Computed values

The reaction Ru(tmm)(CO)3 → Ru(tmm)(CO)2* + CO (Ru(tmm)(CO)3 = tricarbonyl(trimethylenemethane)ruthenium) on 4H-SiC(0001), with one OH on each top Si atom (0.98 nm² cell, gas at 10 Pa) was studied in transition-state theory on r²SCAN+rVV10 (remark: this method missed its lab check on sticking probabilities; a higher saddle may lie on the way; on the hexagonally stacked one of this polytype's two terraces), where its activation energy for reaction out of the adsorbed state from the Arrhenius equation at 250 °C equals 1.85 eV, its log10 of the attempt frequency for reaction from the adsorbed state in s⁻¹ at 250 °C equals 13.2, its log10 of the first-order rate constant for reaction of the adsorbed species, in s⁻¹, at 250 °C equals -4.6 and its lg of the reactive collision probability at the surface at 250 °C equals -17.8.
The reaction OH* + BuPO3H2 → O2P(OH)Bu* + H2O (BuPO3H2 = butylphosphonic acid) on amorphous WO3 with 4.1 OH per nm² (a model of tungsten's native oxide) (1.46 nm² cell, gas at 10 Pa) was studied in transition-state theory on HSE06-D3(BJ)//r²SCAN+rVV10 (remark: r2SCAN+rVV10 missed its lab check on sticking probabilities; an upper limit; from a constrained structure, not a true saddle; one patch of a glass that a learned potential made; with estimated vibrations), where its activation energy for reaction out of the adsorbed state from the Arrhenius equation at 250 °C equals 1.01 eV, its log10 of the first-order rate constant for reaction of the adsorbed species, in s⁻¹, at 250 °C equals 2.2 and its lg of the reactive collision probability at the surface at 250 °C equals -2.1.
Within transition-state theory on ωB97M-V//r²SCAN+rVV10, the reaction OH* + AcOH → OAc* + H2O (AcOH = acetic acid) on amorphous Ta2O5 with 4.7 OH per nm² (1.27 nm² cell, gas at 10 Pa) (remark: r2SCAN+rVV10 missed its lab check on sticking probabilities; an approximate top, which may be no true saddle; one patch of a glass that a learned potential made; the slab has a lower form; with estimated vibrations) is found to have an activation energy for reaction out of the adsorbed state from the Arrhenius equation at 250 °C of 0.40 eV, a log10 of the first-order rate constant for reaction of the adsorbed species, in s⁻¹, at 250 °C of 8.6, a common logarithm of the rate coefficient for the reverse process (per second) at 250 °C of 12.2 and a lg of the reactive collision probability at the surface at 250 °C of 0.0.
The reaction [C2H6N]* + HfCl4 → Cl* + [C2H6N]HfCl3 at a full inhibitor layer of (dimethylamino)trimethylsilane (bound by SiMe3(NMe2) → SiC3H9* + C2H6N*; 1.3 per nm²) on bare TiSi2 (C54) (001) (1.57 nm² slab cell, gas phase at 10 Pa) was studied in transition-state theory on rev-vdW-DF2//r²SCAN+rVV10 (remark: not checked against measurements; from a constrained structure, not a true saddle; the slab has a lower form; the top may be a constrained point on the way into the layer; with estimated vibrations), where its activation energy for reaction out of the adsorbed state from the Arrhenius equation at 250 °C equals 0.05 eV, its log10 of the first-order rate constant for reaction of the adsorbed species, in s⁻¹, at 250 °C equals 13.0 and its lg of the reactive collision probability at the surface at 250 °C equals -0.5.